{"formula": "Sc-terminated ScSi(010) with one Si atom 2.1 Å below the surface replaced by I", "case": "axes c < a < b", "xc": "r2SCAN+rVV10 on rescaled rev-vdW-DF2 geometries", "remark": "the same calculation in rev-vdW-DF2 missed its lab check on pure metals", "substitutional formation energy E_f (μ_I from gaseous HI minus 1/2 H2, μ_Si from bulk solid Si) [eV]": 1.77, "segregation energy relative to the equivalent site 5.4 Å below the surface (negative if this site is favored) [eV]": -0.44}
{"formula": "I-doped Rh(100) (one substitutional dopant, site 3.7 Å below the surface)", "xc": "BEEF-vdW on rescaled rev-vdW-DF2 geometries", "remark": "the same calculation in rev-vdW-DF2 missed its lab check on pure metals", "substitutional formation energy E_f (μ_I from gaseous HI minus 1/2 H2, μ_Rh from bulk solid Rh) [eV]": 2.23}
{"formula": "O-doped Cu(111) (one substitutional dopant, site 2.1 Å below the surface)", "case": "off-site relaxation of O", "xc": "r2SCAN+rVV10 on rescaled rev-vdW-DF2 geometries", "remark": "the same calculation in rev-vdW-DF2 missed its lab check on pure metals", "substitution energy ΔE_sub (O reservoir: H2O gas minus H2, Cu reservoir: solid Cu) [eV]": 2.57, "segregation energy relative to the equivalent site 4.1 Å below the surface (negative if this site is favored) [eV]": -0.09}
{"formula": "zinc incorporated at one aluminum lattice site in the surface plane of Al-terminated gamma-phase TiAl(110)", "case": "hkl relative to the axes of the 4-atom unit cell", "xc": "RPBE on rescaled rev-vdW-DF2 geometries", "remark": "the same calculation in rev-vdW-DF2 missed its lab check on pure metals", "substitutional energy of Zn at the Al site (μ_Zn and μ_Al from the pure solids) [eV]": 0.16, "segregation energy relative to the equivalent site 5.5 Å below the surface (negative if this site is favored) [eV]": -0.28}
{"formula": "Si substituting for one Ru atom in the outermost plane of stepped Ru(10-15)", "xc": "r2SCAN+rVV10 on rescaled rev-vdW-DF2 geometries", "remark": "the same calculation in rev-vdW-DF2 missed its lab check on pure metals", "substitutional energy of Si at the Ru site (μ_Si and μ_Ru from the pure solids) [eV]": -2.29, "segregation energy relative to the equivalent site 3.9 Å below the surface (negative if this site is favored) [eV]": -1.81}
{"formula": "B-doped W(100) (one substitutional dopant, site 3.1 Å below the surface)", "case": "off-site relaxation of B", "xc": "r2SCAN+rVV10 on rescaled rev-vdW-DF2 geometries", "remark": "the same calculation in rev-vdW-DF2 missed its lab check on pure metals", "E_subst for B replacing W, with μ(B) = E(BH3, gas) − (3/2)E(H2, gas) and μ(W) = E(solid W) per atom [eV]": 1.57, "segregation energy relative to the equivalent site 4.6 Å below the surface (negative if this site is favored) [eV]": -0.66}
{"formula": "F in place of one Ni atom 0.5 Å below the Ni/Si-terminated NiSi(111) surface", "case": "axes b < a < c, F relaxes off the site", "xc": "RPBE on rescaled rev-vdW-DF2 geometries", "remark": "the same calculation in rev-vdW-DF2 missed its lab check on pure metals; a host atom moved far off its site; metastable, as the impurity lies lower away from the site", "E_sub (F from HF(g) − ½ H2(g), Ni to FM bulk Ni) [eV]": 0.37, "segregation energy relative to the equivalent site 4.0 Å below the surface (negative if this site is favored) [eV]": -3.09}
{"formula": "Ta substituting for one Mo atom at a depth of 1.2 Å in Si-terminated hexagonal MoSi2(10-11)", "xc": "RPBE on rescaled rev-vdW-DF2 geometries", "remark": "the same calculation in rev-vdW-DF2 missed its lab check on pure metals", "substitutional energy of Ta at the Mo site (μ_Ta and μ_Mo from the pure solids) [eV]": 0.18, "segregation energy relative to the equivalent site 4.6 Å below the surface (negative if this site is favored) [eV]": 0.07}
{"formula": "single Ga impurity on a subsurface Ni site 4.0 Å deep in ferromagnetic Ni(111)", "xc": "r2SCAN+rVV10 on rescaled rev-vdW-DF2 geometries", "remark": "the same calculation in rev-vdW-DF2 missed its lab check on pure metals", "Ga_Ni defect formation energy with chemical potentials from gas-phase GaH3 minus 3/2 H2 for Ga and the ferromagnetic elemental solid for Ni [eV]": -2.51}
{"formula": "one C atom replacing one Al atom 1.1 Å under the Al-terminated (110) face of Al3Ti", "case": "off-site relaxation of C", "xc": "RPBE on rescaled rev-vdW-DF2 geometries", "remark": "the same calculation in rev-vdW-DF2 missed its lab check on pure metals", "formation energy of substitutional C at the Al site with respect to CH4(g) − 2 H2(g) and Al(s) [eV]": 3.70, "segregation energy relative to the equivalent site 4.0 Å below the surface (negative if this site is favored) [eV]": 0.19}
{"formula": "silver in place of an ruthenium atom in amorphous Ru70Ta30", "case": "averaged over sites", "xc": "r2SCAN", "remark": "not checked against measurements; a learned potential made the glass", "substitution energy relative to bulk Ag and bulk Ru [eV]": 1.56}
{"formula": "substitutional Zn at a lattice site 2.2 Å below the stepped Ir(211) surface", "xc": "RPBE on rescaled rev-vdW-DF2 geometries", "remark": "the same calculation in rev-vdW-DF2 missed its lab check on pure metals", "substitutional energy of Zn at the Ir site (μ_Zn and μ_Ir from the pure solids) [eV]": -0.39, "segregation energy relative to the equivalent site 4.6 Å below the surface (negative if this site is favored) [eV]": -0.49}